Within r2SCAN, Au1 Hf1 Pd1 in I4mm, No. 107 is found to have a volume per atom of 17.5 Å³ per atom.
Bi1 F8 Li1 Pb1 in I4̄, No. 82 was studied in r2SCAN, where its average QTAIM atomic volume of Li equals 3.2 Å^3, its average QTAIM atomic volume of Pb equals 11.9 Å^3, its average QTAIM atomic volume of Bi equals 15.9 Å^3 and its average QTAIM atomic volume of F equals 14.6 Å^3.
Cu1 In1 Sr1 in C2/m, No. 12 was studied in r2SCAN, where its real permittivity ε′ at 633 nm equals -8.8 and its ε″(633 nm) equals 11.
Al4 Co2 Ga1 Zr1 in I4/mmm, No. 139 was studied in r2SCAN, where its bulk modulus K equals 133 GPa.
Sr2Pd3AuSi4 in P-4m2 was studied in r2SCAN, where its abs. cross section per particle volume (small sphere in water, 400–700 nm) equals 30 μm²/μm³ and its abs. cross section per particle volume (small sphere in water, 700–1350 nm) equals 6.7 μm²/μm³.
Within r2SCAN, Au2 Pu1 Si2 in I4/mmm, No. 139 is found to have an E_f of -0.52 eV per atom.
Within r2SCAN, Mg2 Pd1 Y1 in Cmcm, No. 63 is found to have an unscreened Drude ħω_p of 3.70 eV, a lowest bare plasma energy over all polarisations of 2.95 eV, a lowest bulk plasmon energy of 11.09 eV, a −Re(ε)/Im(ε) at a wavelength of 633 nm of 0.61, a solar absorptance of an opaque sample of 33 % and a VLT (10 nm film) of 28 %.
Within r2SCAN+rVV10 shifted to the HSE06 gap, C₁₆H₁₅NO₂S in P1̄, No. 2 is found to have a zero-frequency electronic refractive index of 1.83, an electronic part of the relative permittivity (εel) of 3.35, an optical constant n at 589 nm of 1.90, a double refraction at long wavelengths of 0.424, a birefringence value (Δn) at λ = 589 nm of 0.523 and an Abbe value of 14.
MgNiAl4 in Cmcm was studied in r2SCAN (remark: metallic, and in good metals electrons carry most of the heat), where its Pugh's ductility index (B/G) equals 1.87, its vl equals 6.95 km s⁻¹, its transverse acoustic velocity equals 3.88 km s⁻¹, its average elastic wave velocity vm equals 4.32 km s⁻¹, its Debye temperature θD equals 508 K and its κph,min equals 1.3 W/m·K.
Within r2SCAN, F8 Hg2 Pd1 in C2/m, No. 12 is found to have a mean Bader charge on mercury atoms of 1.43 e, a mean Bader charge on palladium atoms of 1.90 e and a mean Bader charge on fluorine atoms of -0.60 e.
Within r2SCAN shifted to the HSE06 gap with spin–orbit coupling, Ac2 F2 S1 Te1 in P3̄m1, No. 164 is found to have a zero-frequency electronic refractive index of 2.32, an electronic part of the relative permittivity (εel) of 5.39, an optical constant n at 589 nm of 2.48, a double refraction at long wavelengths of 0.085, a birefringence value (Δn) at λ = 589 nm of 0.051 and an absorption threshold for vertical transitions at α = 1 μm⁻¹ of 2.34 eV.
Within r2SCAN+U+rVV10, Br8 Fe2 Mn1 Tl1 in Cm, No. 8 is found to have a calculated energy gap of 1.08 eV.
Within r2SCAN+U, La1 Mo1 O6 Ra2 in C2/m, No. 12 is found to have a CBM effective mass of 1.00 m₀.
Within r2SCAN, Li1 Np1 O6 P1 in P1̄, No. 2 is found to have a magnetic moment per atom of 0.11 μB per atom.
F4 K1 Sr1 in I4₁/amd, No. 141 was studied in r2SCAN, where its electric field gradient Vzz at K equals 2.11 ×10²¹ V/m², its η of the EFG at K equals 0.00, its absolute value of the nuclear quadrupole coupling constant of potassium equals 3.08 MHz, its position of the highest-frequency peak in the potassium NQR spectrum equals 1.54 MHz, its electric field gradient Vzz at Sr equals 4.96 ×10²¹ V/m² and its η of the EFG at Sr equals 0.00.
Within r2SCAN shifted to the HSE06 gap, Li2 O2 Pd1 in Immm, No. 71 is found to have a refractive index n along [100] at λ = 589 nm of 2.30, an index of refraction along b at a wavelength of 589 nm of 2.03 and a refractive index for 589 nm light polarised parallel to the c-axis of 2.26.
La1 P2 Zr1 in R3̄m, No. 166 was studied in r2SCAN, where its bulk modulus K equals 105 GPa.
Within r2SCAN, 9R-BaIrO₃ in R3̄m, No. 166 is found to have an E_f of -1.81 eV per atom.
Au2 Br6 V1 in C2/c, No. 15 was studied in r2SCAN+U+rVV10, where its electric field gradient Vzz at V equals 5.52 ×10²¹ V/m², its η of the EFG at V equals 0.39, its absolute value of the nuclear quadrupole coupling constant of vanadium equals 6.94 MHz and its position of the highest-frequency peak in the vanadium NQR spectrum equals 1.46 MHz.
Within r2SCAN, Ba2 Cu3 O5 in Cmmm, No. 65 is found to have an effective hole mass parallel to a of 0.34 m₀ and an effective hole mass parallel to b of 0.83 m₀.
Within r2SCAN+rVV10, BaAuSn2As in Cmcm is found to have an electric field gradient Vzz at Ba of 12.4 ×10²¹ V/m², a η of the EFG at Ba of 0.54, an absolute value of the nuclear quadrupole coupling constant of barium of 70.5 MHz, a position of the highest-frequency peak in the barium NQR spectrum of 36.9 MHz, an electric field gradient Vzz at Sn of 6.02 ×10²¹ V/m² and a η of the EFG at Sn of 0.28.
Cl6 Sr1 Tl1 U1 in P3̄1c, No. 163 was studied in r2SCAN+U, where its electron eff. mass (ab plane) equals 4.0 m₀ and its electron m* (∥ c) equals 5.7 m₀.
Bi5 Ga1 Pd4 in C2/m, No. 12 was studied in r2SCAN, where its CIELAB lightness L* equals 82, its CIE a* equals 0.00, its b* coordinate in CIELAB colour space equals 2 and its C* (CIELAB color) equals 2.
Within r2SCAN+rVV10, I6 Rb1 Sr2 Tl1 in R3, No. 146 is found to have an E_above_hull of 53 meV/atom, an energy of cohesion of 3.20 eV per atom, a mass per unit volume of 4.27 g/cm³ and a formation energy with SOC of -1.590 eV per atom.
Ca2LaSb2 in P-3m1 was studied in r2SCAN+rVV10, where its unscreened Drude ħω_p equals 2.30 eV, its lowest bare plasma energy over all polarisations equals 1.31 eV, its lowest bulk plasmon energy equals 12.64 eV, its solar absorptance of an opaque sample equals 69 %, its VLT (10 nm film) equals 44 % and its width of the hyperbolic frequency range equals 0.00 eV.
Within HSE06, Cs2 O8 Pt3 in C2/m, No. 12 is found to have a calculated energy gap of 0.00 eV.
O2 Sc4 Si3 Y2 in I4/mmm, No. 139 was studied in r2SCAN, where its DOS(EF) equals 0.46 per eV per atom.
CoTeSe2 in P21/m was studied in r2SCAN+rVV10 (remark: metallic, and in good metals electrons carry most of the heat), where its Pugh's ductility index (B/G) equals 2.02, its vl equals 2.83 km s⁻¹, its transverse acoustic velocity equals 1.55 km s⁻¹, its average elastic wave velocity vm equals 1.73 km s⁻¹, its Debye temperature θD equals 181 K and its κph,min equals 0.41 W/m·K.
CaBi4Ti4O15 in Cmc21 was studied in r2SCAN, where its density-of-states mass of conduction electrons equals 2.4 m₀, its effective DOS Nc (T = 300 K) equals 9.2e+19 cm⁻³, its splitting between the lowest and second-lowest conduction bands equals 0.00 eV, its hole effective mass mp* equals 7.5 m₀, its mh* (DOS) equals 12 m₀ and its VB effective density of states at 300 K equals 1e+21 cm⁻³.
Within r2SCAN+rVV10, Te6 Ti1 V2 in C2/m, No. 12 is found to have a ħω_p of 2.47 eV, a vF,rms of 3.80 ×10⁵ m/s, a product of electrical resistivity ρ and carrier mean free path λ of 38.4 ×10⁻¹⁶ Ω m², a smallest intraband plasma frequency of 1.85 eV, a maximum plasma frequency of 2.94 eV and a ρλ product along the best axis of 28.3 ×10⁻¹⁶ Ω m².
Within r2SCAN, Ca2YZn6 in P6/mmm is found to have a ħω_p of 5.12 eV, a vF,rms of 5.73 ×10⁵ m/s, a product of electrical resistivity ρ and carrier mean free path λ of 11.8 ×10⁻¹⁶ Ω m², a smallest intraband plasma frequency of 4.63 eV, a maximum plasma frequency of 5.99 eV and a ρλ product along the best axis of 9.99 ×10⁻¹⁶ Ω m².
Within r2SCAN shifted to the HSE06 gap, Hf3 Li4 S8 in R3̄m, No. 166 is found to have an ordinary refractive index at 589 nm of 2.92 and a refractive index for 589 nm light polarised parallel to the c-axis of 2.45.